Calculated properties

According to r²SCAN+rVV10, C₄H₈Cl₂CuN₂O₄ (No. 15) has a quadrupole coupling size (Cu) of 70.2 MHz, a highest NQR line (Cu) of 35.4 MHz, a field gradient Vzz (Cl) of 12.1 ×10²¹ V/m², a field gradient's asymmetry (Cl) of 0.10, a quadrupole coupling size (Cl) of 24.0 MHz and a highest NQR line (Cl) of 12.0 MHz.
At the DFT (r2SCAN) level, YMg₄Pt (No. 51) shows an electrons outside the atoms per formula unit of 0.20.
At the r²SCAN+rVV10 level, CsIn₂Bi₂ (No. 139) shows a quadrupole coupling size (In) of 53.2 MHz, a highest NQR line (In) of 8.86 MHz, a field gradient Vzz (Bi) of -5.20 ×10²¹ V/m², a field gradient's asymmetry (Bi) of 0.00, a quadrupole coupling size (Bi) of 53.1 MHz and a highest NQR line (Bi) of 8.85 MHz.
At the r²SCAN + spin-orbit coupling level, KBr₂F₁₁ (No. 140) shows a valence spin splitting of 0.00 meV, a valence spin splitting coefficient α of 0.00 eV Å, a conduction spin splitting of 0.00 meV and a conduction spin splitting coefficient α of 0.00 eV Å.
At the DFT (r2SCAN) level, Ti₆NiZn₅ (No. 71) shows a resistivity times mean free path along worst axis of 45.9 ×10⁻¹⁶ Ω m².
At the DFT (r2SCAN) level, the 193Ir Mössbauer resonance in ZrNb₄Ir₅ (No. 123) shows a mean isomer shift against Ir metal of 1.11 mm/s.
At the r²SCAN+rVV10 level, Na3Mg2PaTe6 (C2/m) shows an energy above hull of 0.0 meV/atom, a cohesive energy of 3.50 eV/atom, a density of 5.22 g/cm³ and a formation energy with spin-orbit coupling of -1.097 eV/atom.
At the DFT (r2SCAN) level, Sc₂Zr₃In₃ (No. 47) shows a volume of 22.4 Å³/atom.